Ca3MgTe4 in Pm-3m / r2SCAN+rVV10 / total magnetic moment per atom: 0.00 Bohr magnetons per atom
Tb4Ga2O9 in P2_1/c / DFT-r2SCAN / V/N: 14.2 Å3/atom
Mg2GeTe4 in Pnma / Meep, on r2SCAN with the gap of HSE06 / wire-grid PER at 248 nm: 42.0 dB / TM transmittance of the wire-grid polarizer at 248 nm: 41 %
LiSm3SiS7 in P63 / DFT-HSE06 / E_form: -1.88 eV/atom
ZnInGaGeAs4 in Pc / DFT-HSE06 / calculated energy band gap: 0.88 eV
Li3UO3N in Imm2 / DFT-r2SCAN / ω_max(Γ) without LO-TO splitting: 604 cm^-1 / strongest IR peak intensity normalized to the sum of all IR intensities: 44 % / band strength A of the most intense infrared absorption: 4583 km/mol per formula unit / summed intensity of all IR-active modes per unit volume: 125.01 km/mol per Å³ / wavenumber of the most intense infrared absorption band: 536 cm^-1
Co4Sn6Te3S3 in P-1, no spin / DFT-r2SCAN / E_form: -0.26 eV/atom
half-Heusler LiInSi / r2SCAN+rVV10 / calculated density: 4.15 g/cm3 / E_hull (compound itself excluded from the hull): 39 meV/atom / cohesive energy (E_coh): 3.23 eV/atom